First-principles data

At the r²SCAN level, H-segregated Cu(111)/wz-AlN(000-1) coincidence interface, N-terminated (most stable solute position, Γ = 1/0.72 atoms/nm², 13:9 interface supercell, twisted by 13.9°, AlN lattice strained -2.2% and -2.2%) (remark: an idealized interface, with no sites tried inside the AlN) shows a r_min(H–N) measured from the solute of 1.02 Å, a net atomic charge of the H solute (Bader) of 0.35 e and a V_Voronoi of the H solute of 14.3 Å^3.